Simulation summary

We ran r²SCAN on Ba(SCN)2 in C2/m and found that its formation energy from the elements is -0.56 eV per atom.

We ran r²SCAN on the Li-Ir compound LiIr in P6_3/mmc and found that its formation energy from the elements is -0.26 eV per atom.

When the Mg-Rh-Al compound MgRh4Al3 in Im-3m is calculated with r²SCAN, the formation energy from the elements is -1.06 eV per atom.

When LaNiP in P-6m2 is calculated with r²SCAN+rVV10, the formation energy from the elements is -1.26 eV per atom.

We ran r²SCAN on Ti2NbSi (titanium niobium silicide) in I-4 and found that its formation energy from the elements is -0.54 eV per atom.

When Li7P2Cl in R3m is calculated with r²SCAN, the formation energy from the elements is -1.00 eV per atom.

When LiYCu4 in F-43m is calculated with PBEsol, the formation energy from the elements is -0.19 eV per atom.

When CsZnPS4 in P4/n is calculated with r²SCAN+rVV10, the formation energy from the elements is -0.85 eV per atom.

We ran HSE06+D3 on BaSbI in P2_1/m and found that its formation energy from the elements is -1.54 eV per atom.

When Na4Nb4Mo5O27 in C2 is calculated with r²SCAN, the formation energy from the elements is -2.40 eV per atom.

We ran r²SCAN+rVV10 on tantalum diarsenide in C2/m and found that its formation energy from the elements is -0.56 eV per atom.

When Rb2LiRhBr6 (rubidium lithium rhodium bromide) in P-3m1 is calculated with r²SCAN+rVV10, the formation energy from the elements is -1.40 eV per atom.

We ran r²SCAN+rVV10 on BaPr4Pt5 in Cmcm and found that its formation energy from the elements is -1.08 eV per atom.

When Li2FeNiH6 in Fm-3m is calculated with r²SCAN, the formation energy from the elements is -0.14 eV per atom.

When NbSbO4 in Pna2_1 is calculated with r²SCAN+rVV10, the formation energy from the elements is -2.35 eV per atom.

We ran r²SCAN on calcium diantimonide in P2_1/m and found that its formation energy from the elements is -0.72 eV per atom.

We ran r²SCAN+rVV10 on thallium tetrachloroaurate in C2/c and found that its formation energy from the elements is -0.79 eV per atom.

When SrLaPt2Si2 in P-6m2 is calculated with r²SCAN, the formation energy from the elements is -1.09 eV per atom.

We ran r²SCAN on hexagonal yttrium orthophosphate in P6_222 and found that its formation energy from the elements is -3.25 eV per atom.

When lead tetraborate in Pmn2_1 is calculated with r²SCAN, the formation energy from the elements is -2.42 eV per atom. Measurements on it find a formation enthalpy of -2858 kJ/mol (298 K).

When Cs2HfI6 in P-3m1 is calculated with r²SCAN+rVV10, the formation energy from the elements is -1.44 eV per atom.

When Ba2NBr in R-3m is calculated with r²SCAN+rVV10, the formation energy from the elements is -1.50 eV per atom.

When NaLi2InP2 in I-42d is calculated with r²SCAN, the formation energy from the elements is -0.63 eV per atom.

When the Ca-Au-Ga compound CaAuGa in Pnma is calculated with r²SCAN, the formation energy from the elements is -0.77 eV per atom.

When the Rh-Pd-Zn compound RhPdZn2 in Fm-3m is calculated with r²SCAN, the formation energy from the elements is -0.56 eV per atom.

When In3SiTe2 in P-3m1 is calculated with r²SCAN, the formation energy from the elements is -0.13 eV per atom.

When rock-salt magnesium selenide in Fm-3m is calculated with HSE06, the formation energy from the elements is -1.40 eV per atom. Experimentally, it has a formation enthalpy of -272 kJ/mol (NaCl type (B1), 298 K).

We ran r²SCAN on SrBrCl in P4/nmm and found that its formation energy from the elements is -2.62 eV per atom.

We ran r²SCAN on Pd2PtH2 in Cmc21 and found that its formation energy from the elements is -0.04 eV per atom.

We ran r²SCAN on Sc3TlN in Pm-3m and found that its formation energy from the elements is -1.21 eV per atom.

When Ba3TiO4(O2) in P4/mmm is calculated with r²SCAN, the formation energy from the elements is -2.88 eV per atom.

We ran r²SCAN on CaAgAsO4 in Cmcm and found that its formation energy from the elements is -1.84 eV per atom.